Simulation summary

compound & space group & system & method & result \\
\hline
double perovskite Ba$_2$LuO$_6$Ta & - & - & r²SCAN & bulk modulus B 157 GPa \\
CsAuS3 & P21/c & - & r2SCAN+rVV10 & V/N 28.5 A^3/atom \\
Co$_2$S$_7$ & P2$_1$/m & - & HSE & theoretical smallest direct gap 1.39 eV \\
BeF$_4$Sn & P2/c & - & rev-vdW-DF2 & theoretical bandgap 4.24 eV \\
CFKO$_2$ & P-42$_1$m & - & HSE & theoretical bandgap 7.65 eV \\
N$_2$SrZr & R-3m & NM calculation & r²SCAN & mass density 5.89 g/cm^3; E$_{coh}$ 5.83 eV/atom \\
Cu$_2$I$_4$Pd & P-1 & NM calculation & HSE06+D3 & V/N 27.7 A^3/atom \\
Cl$_2$Ti & Fd-3m & - & a study of an altermagnet's splitting in HSE06 (with r2SCAN+U+rVV10's k-mesh correction) & mean altermagnetic spin-splitting energy calculated with the HSE06 hybrid functional 0.027 eV \\
GeSi2O6 & C2 & - & HSE & theoretical smallest direct gap 6.55 eV \\
NiBi2 & Cmcm & - & r2SCAN+rVV10 & V/N 24.7 A^3/atom \\
F$_6$MoNaNi & P4$_2$nm & - & r2SCAN+U & formation energy per atom -2.69 eV/atom \\
GeNbO4 & I41/a & - & r2SCAN+rVV10 & mass density 6.37 g/cm^3; energy above the convex hull of competing phases 101 meV atom⁻¹; E$_{coh}$ 6.03 eV/atom \\